Simulation summary

tetragonal Zn2SeS in P-4m2, +2% biaxial strain in the (001) plane | DFT-PBEsol | unit-cell edge length a: 3.966 angstrom | cell length c: 5.346 angstrom
InI in Cmcm, (100) surface, 4.7 Å film | PBE0@PBE | calculated bandgap: 3.36 eV
Ga5N2As3 in Cm, neutral Ga vacancy (next to 4 As), 30-atom cell | DFT-PBEsol (remark: doubtful) | total spin magnetic moment of the cell: 0.052 Bohr magnetons | highest spin moment of any atom: 0.006 Bohr magnetons
rhombohedral NaLiTaNbO6 in R3 | DFT-r2SCAN | Voigt–Reuss–Hill shear modulus: 68.40 GPa | modulus of elasticity (Hill average): 172.4 GPa | c11: 215.8 GPa | c12: 59.60 GPa | c13: 73.84 GPa | c33: 233.5 GPa
rhombohedral Ti3Nb3Bi2 in R32, (10-10) slab, 4.3 Å thick film | DFT-r2SCAN | D(E) averaged from about 0.2 eV below to about 0.2 eV above EF: 0.998 states/eV per atom
rhombohedral PbCdTe2 in R3m, atomically thin sheet, 1L | DFT (LDA) | calculated bandgap: 0.91 eV
hexagonal Ni7Si4 in P-6m2, Ga substitutional on Si (11-fold site), dopant: Ga, 8.33% | DFT-PBEsol | unit-cell edge length a: 3.835 angstrom | cell length c: 9.700 angstrom | mean dopant–neighbour distance over the 11 closest atoms: 2.470 angstrom | lattice volume change on a per-atom basis: 0.761 %
orthorhombic Nb8CN5 in C222 | DFT (LDA) | atomic volume: 11.6 A^3/atom
monoclinic Pt4S3Se4Te in Pm, atomically thin sheet, thickness of 2 layers | PBE+D3(BJ) (remark: doubtful) | electron work function: 4.53 eV
monoclinic ZrSn2S6 in C2/m, atomically thin sheet, thickness of 2 layers | DFT (LDA) | valence band maximum below the vacuum level: 6.72 eV
antimony(III) selenide, neutral Se antisite on the Sb site in a sheet, 35 atoms per supercell | revPBE+D3(BJ) (remark: doubtful) | total spin magnetic moment of the cell: 0.500 Bohr magnetons | highest spin moment of any atom: 0.139 Bohr magnetons
orthorhombic V3Mn in Cmmm | DFT-PBE | formation energy per atom: -0.11 eV atom⁻¹
rhombohedral CdHgTe2 in R3m, (11-20) slab, 9.4 Å thick film | DFT-PBEsol | valence band maximum below the vacuum level: 5.15 eV
WMoSeSTe2, atomically thin sheet | DFT-PBE | CBM effective mass: 0.68 mₑ
L12 CuPd3 | DFT-PBE | mixing energy relative to Pd and Cu in the Fm-3m structure: -65.32 meV/atom | Poisson's ratio (Voigt–Reuss–Hill average): 0.356 | polycrystalline P-wave velocity: 4.636 km s⁻¹ | polycrystalline shear wave velocity: 2.193 km s⁻¹ | θD from elastic constants: 300.8 K
rhombohedral HgZnSSe in R3m, (11-20) slab, 8.3 Å thick film | DFT (LDA) | valence band maximum below the vacuum level: 5.84 eV
bcc elemental iron in Im-3m, (111) slab, 4.0 Å thick film | optB88-vdW (remark: doubtful: it includes the strain energy of another functional's geometry) | surface energy σ: 3.07 J m-2 [experiment: Fe (Im-3m): mean surface energy 2.1 J/m² (generally measured just below the melting point)]
SrSi2 in R-3m, neutral Sr vacancy, 36-atom cell | DFT-r2SCAN | D(E) averaged from about 0.4 eV below to about 0.4 eV above EF: 0.156 states/eV per atom
rhombohedral AlBNAs in R3m, (11-20) slab, 6.5 Å thick film | DFT-PBEsol | surface energy σ: 1.22 J m-2
NbWS2Te2 in P-6m2, neutral W vacancy, 24-atom cell, from the pure elements | PET-OMat-S (machine-learned potential) (remark: doubtful: it includes the strain energy of another functional's geometry) | defect formation energy: 1.95 eV
cubic nickel in Fm-3m, (111) slab, 4.1 Å thick film | MEAM (force field) | surface energy σ: 1.59 J m-2 [experiment: Ni (Fm-3m): mean surface energy 1.9 J/m² (at high temperature, weighted wire creep)]
Ru in Fm-3m, (001) surface, 5.6 Å film | DFT-r2SCAN | D(E) averaged from about 0.2 eV below to about 0.2 eV above EF: 1.584 states/eV per atom
rhombohedral CdZnTe2 in R3m, (11-20) slab, 4.5 Å thick film | PBEsol+D3(BJ) | valence band maximum below the vacuum level: 5.49 eV
hexagonal hafnium mononitride in P6_3/mmc, (10-10) slab, 13.6 Å thick film | DFT-PBE | electron work function: 3.84 eV [experiment: HfN (Fm-3m): work function 3.7 eV]